First-principles data

crystal & system & theory & D(E) averaged from about 0.2 eV below to about 0.2 eV above E$_{F}$ [states/eV per atom] \\
\hline
Hf$_{3}$Pd$_{2}$NiGaAl$_{2}$ & (010) slab, ~12 Å thick ({10-10} of the parent hexagonal lattice), outermost Pd replaced by Au & vdW-DF-cx & 0.585 \\